Calculated properties

We ran RPBE//r²SCAN+rVV10 on the reaction O-Si(SiCl3)Cl2* + iPrOH → O-Si(SiCl3)Cl(OiPr)* + HCl (co-reactant's ligand exchange; following O-H* + Si2Cl6 → O-Si(SiCl3)Cl2* + HCl; the grafted Si is bonded to one O of the surface; SiCl3 = trichlorosilyl) on α-cristobalite SiO2(101) with 4.9 single silanols per nm² (1.63 nm² cell) (remark: not checked against measurements) and found that its E_ads before reaction (negative = bound) is -0.06 eV, its ΔE_rxn (separated reactants → separated products) is 0.00 eV, its energy of the adsorbed products relative to the separated reactants, prior to desorption is -0.17 eV and its energy cost of releasing the product molecule from the surface into the gas phase is 0.17 eV. When the reaction GeH3CH3(g) → GeH2CH3* + H* (dissociative adsorption) at facing atoms of two dimer rows (bare Si and bare Si) on clean silicon (001) surface with a 2×1 reconstruction (2.36 nm² simulation cell) is calculated with r²SCAN+rVV10 (remark: not checked against measurements), the reactant adsorption energy (negative if bound) is -0.67 eV. We ran ωB97M-V//r²SCAN+rVV10 with a CCSD(T) cluster correction on the ligand transfer F* + AlCl(CH3)2 → CH3* + AlFCl(CH3), which hands CH3 to a top Si atom (originally bonded to 3 N and 1 F) on F/NH-terminated β-Si3N4(0001) (6.0 F/nm², 6.0 NH/nm²) (in-plane supercell area: 1.50 nm2) (remark: not checked against measurements) and found that its reactant adsorption energy before reaction (negative means binding) is -0.91 eV, its ΔE_rxn (separated reactants → separated products) is -0.29 eV, its ΔE_rxn (separated reactants → adsorbed products, before desorption) is -0.78 eV and its reaction energy of the product desorption step is 0.49 eV. When the etch step (*Ge)2(*GeH)GeI + I(g) → (*Ge)2GeI2 + *GeH• (I• breaking the Ge-Ge dimer bond) on Ge(100)-(2×1) slab fully H-capped at the dimers, one H per dimer atom (in-plane supercell area: 1.28 nm2) is calculated with HSE06-D3(BJ)//r²SCAN+rVV10 (remark: not checked against measurements; its electronic state is in doubt; the radical is already chemically bound; without the halogen atom's spin-orbit coupling), the reactant adsorption energy before reaction (negative means binding) is -0.79 eV.